Computed values

- Cl atom transfer from adsorbed AlH(CH₃)₂Cl to the Al-terminated Al₃Ti(110) surface, leaving AlH(CH₃)₂*: rev-vdW-DF2 Al-Cl bond length in the transition state (breaking bond) 3.29 Å, imaginary frequency of the transition state (magnitude, rigid slab) 24 cm⁻¹, q_Bader(ads) at the TS -1.48 e, zero-point energy correction to the forward activation energy -0.01 eV
- α-quartz SiO2 (space group P3221), Hf on Si's site next to a vacancy of O, charge +1, spin 1/2, about C1 symmetry, nucleus: O with 2 Si at 1.59 to 1.65 Å, 1.59 Å from the atom with the most spin: PBEsol on HSE06 geometries (remark: this charge is never the stable one) a_iso(¹⁷O) -52.7 MHz, axial component of the ¹⁷O hyperfine tensor, (A∥ − A_iso)/2 -12.3 MHz, oxygen-17 quadrupole coupling constant (QCC) -4.88 MHz, spin density integrated over the atom's Voronoi cell 0.080 electrons